Calculated properties

crystal, symmetry, system, functional, remark, result
low quartz (SiO2), -, "Sn_{Si}-Va_{O} associate, spin magnetic moments of 1 and 0 μB in charge states -1 and -2, respectively", HSE06, the same atoms are lower as another defect, "mass-weighted atomic displacement between the relaxed -1 and -2 charge states 4.03 amu^½ Å; max. atomic displacement, -1/-2 0.39 Å"
monoclinic HfO2, "P2_1/c, monoclinic", "F_{i}, M_tot = 1 μ_B at q = 0, M_tot = 0 μ_B at q = -1, metastable state at q = -1", HSE06, -, "mass-weighted atomic displacement between the relaxed 0 and -1 charge states 4.14 amu^½ Å; max. atomic displacement, 0/-1 0.33 Å"
4H-SiC, -, "Rh_{i}, spin magnetic moments of 1 and 2 μB in charge states +2 and +1, respectively", HSE06, the spin is unsure, "mass-weighted atomic displacement between the relaxed +2 and +1 charge states 1.20 amu^½ Å; max. atomic displacement, +2/+1 0.08 Å"
InGaZnO4, P2/m, "Li on Zn's site, with its cations ordered, net spin 2 μB at charge +1 and 1 μB at charge 0", HISS, -, "mass-weighted atomic displacement between the relaxed +1 and 0 charge states 3.00 amu^½ Å; max. atomic displacement, +1/0 0.17 Å"
β-Si3N4, -, "Os_{Si}, M_tot = 2 μ_B at q = -4, M_tot = 1 μ_B at q = -5, metastable state at q = -4", HSE06, one charge is never the lowest (negative U); an unsure charge correction, "mass-weighted atomic displacement between the relaxed -4 and -5 charge states 1.54 amu^½ Å; max. atomic displacement, -4/-5 0.09 Å"
corundum (Al2O3), -, "Co_{i}, spin magnetic moments of 3 and 2 μB in charge states +2 and +1, respectively", DD-r2SCAN, -, "mass-weighted atomic displacement between the relaxed +2 and +1 charge states 1.13 amu^½ Å; max. atomic displacement, +2/+1 0.08 Å"
diamond cubic Si, Fd-3m, "Te on Si's site, net spin 0 μB at charge +2 and 1 μB at charge +1", DD-r2SCAN, -, "mass-weighted atomic displacement between the relaxed +2 and +1 charge states 0.42 amu^½ Å; max. atomic displacement, +2/+1 0.03 Å"
beta-Ga2O3, -, "N_{O}, oxygen site having 3 gallium neighbours, mean distance 1.91 Å, excess of spin-up over spin-down worth 0 μB at charge +3 and 1 μB at charge +2, charge +3 relaxed to a metastable form", HSE06, one charge is never the lowest (negative U); a lower electronic state was found, "mass-weighted atomic displacement between the relaxed +3 and +2 charge states 3.07 amu^½ Å; max. atomic displacement, +3/+2 0.23 Å"
oxygen vacancy near the a-Hf0.5Zr0.5O2/a-SiO2 interface, -, "mixed Si/Zr coordination (1 Si, 1 Zr), 0.3 Å inside a-Hf0.5Zr0.5O2 from interface 1", HSE06, one site in one model; a lower structure may be missing; this method missed its lab check; includes rebonding, ΔQ between the relaxed geometries of charge states +2 and 0 14.3 amu^½ Å
ZB GaAs, -, "P_{Ga}, M_tot = 1 μ_B at q = +1, M_tot = 0 μ_B at q = 0, metastable state at q = 0", r2SCAN, the same atoms are lower as another defect, "mass-weighted atomic displacement between the relaxed +1 and 0 charge states 1.84 amu^½ Å; max. atomic displacement, +1/0 0.08 Å"
diamond-cubic Ge, Fd-3m, "Rh on Ge's site, net spin 1 μB at charge 0 and 0 μB at charge -1", DD-r2SCAN, -, "mass-weighted atomic displacement between the relaxed 0 and -1 charge states 3.52 amu^½ Å; max. atomic displacement, 0/-1 0.16 Å"
wurtzite ZnO, P63mc, "Pd on Zn's site, net spin 2 μB at charge 0 and 1 μB at charge -1", r2SCAN, one charge would lose its carrier to a band, "mass-weighted atomic displacement between the relaxed 0 and -1 charge states 4.73 amu^½ Å; max. atomic displacement, 0/-1 0.41 Å"
monoclinic ZrO2, -, "Os_{Zr}, M_tot = 1 μ_B at q = -3, M_tot = 0 μ_B at q = -4, metastable state at q = -4", HISS, one charge is never the lowest (negative U); it has rearranged away from the named sites, "mass-weighted atomic displacement between the relaxed -3 and -4 charge states 1.71 amu^½ Å; max. atomic displacement, -3/-4 0.10 Å"
wurtzite GaN, P63mc, "vacancy of N, net spin 1 μB at charge +2 and 0 μB at charge +1", r2SCAN, one charge is never the lowest (negative U); one charge would lose its carrier to a band, "mass-weighted atomic displacement between the relaxed +2 and +1 charge states 3.35 amu^½ Å; max. atomic displacement, +2/+1 0.21 Å"
ordered Hf0.5Zr0.5O2, "Pc, monoclinic", "Mn_{Hf}, spin magnetic moments of 2 and 3 μB in charge states +1 and 0, respectively", HISS, the spin is unsure; may be a broken-symmetry spin state, "mass-weighted atomic displacement between the relaxed +1 and 0 charge states 3.35 amu^½ Å; max. atomic displacement, +1/0 0.19 Å"